Calculated properties

| Crystal | Symmetry | Functional | Result |
|---|---|---|---|
| Ba4Se | Pm-3m | r2SCAN+rVV10 | average atomic basin volume of barium from Bader analysis 58.2 Å³; average atomic basin volume of selenium from Bader analysis 43.4 Å³ |
| Tl₃Bi₂Cl₉ | P321, trigonal | r2SCAN+rVV10 | average atomic basin volume of thallium from Bader analysis 35.0 Å³; average atomic basin volume of bismuth from Bader analysis 19.7 Å³; average atomic basin volume of chlorine from Bader analysis 32.6 Å³ |